Computed values

A gain peak (mostly the O-H stretch of weakly hydrogen-bonded OH bonded to Si; the 3rd highest in wavenumber of 4 such) in the infrared difference spectrum (after less before, reacting groups only, field normal to the surface, 20 cm-1 line width) of the step O-H* + MoOCl4 → O-MoOCl3* + HCl on α-cristobalite SiO₂(101) surface with 4.9 single silanol groups per nm² (lateral cell size 1.6 nm²) was studied in r2SCAN+rVV10 (remark: such values missed their lab check in r2SCAN+rVV10; the product may have lower forms), where its wave number (harmonic) equals 3729 cm⁻¹.
The band of the bend of SiH bonded to three Si (the higher in wavenumber of 2 such; 2 modes per cell) at the reacting site after the step Si2H6(g) → SiH3* + SiH3* (at two bonded surface atoms (bare Ge and bare Ge)) on otherwise H-terminated Si(110) (lateral cell size 1.3 nm²) was studied in rev-vdW-DF2 (remark: the product may have lower forms), where its intensity-weighted band center in the harmonic approximation equals 631 cm⁻¹.
The Mg-N pair (Mg_{Hf}–N_{O}) in m-hafnium oxide (charge +2, at a 3-fold site of O, C1 symmetry, local vibrational mode: the 2nd highest of 2, an asymmetric O-N-O stretch) was studied in r2SCAN meta-GGA (remark: its lab check passed, but had no case like this), where its wave number within the harmonic approximation equals 908 cm⁻¹, its harmonic vibrational frequency with the defect's ¹⁴N replaced by ¹⁵N equals 892 cm⁻¹ and its harmonic frequency ω with an O atom 1.38 Å away from the defect's N labeled as ¹⁸O instead of ¹⁶O equals 892 cm⁻¹.
Within r2SCAN meta-GGA, the Ti-H pair (Ti_{Si}–Hᵢ) in beta-silicon nitride (space group P6₃/m, No. 176) (charge +1, C1 symmetry, local vibrational mode: the highest of 4, mainly a stretch of N-H) (remark: rough, as the stretch pulls hard on its neighbours) is found to have a wave number within the harmonic approximation of 2521 cm⁻¹, a wavenumber ν̃ in the harmonic approximation for ²H on the defect's H site of 1851 cm⁻¹ and a ν̃_harm (¹⁴N → ¹⁵N at an N 1.07 Å from the defect H) of 2515 cm⁻¹.
The band of the O-Si stretch of SiH3 bonded to O (mixed with the antisymmetric deformation of SiH3 bonded to O; skeletal bend at Al bonded to six O; one mode per cell) at the reacting site after the step O-H* + SiH3(NSi2H6) → O-SiH3* + disilazane on hydroxyl-terminated α-Al₂O₃(0001) (15.3 μ-OH/nm²) (lateral cell size 1.4 nm²) was studied in GGA-PBEsol (remark: such values missed their lab check in r2SCAN+rVV10; the product may have lower forms), where its wave number (harmonic) equals 928 cm⁻¹.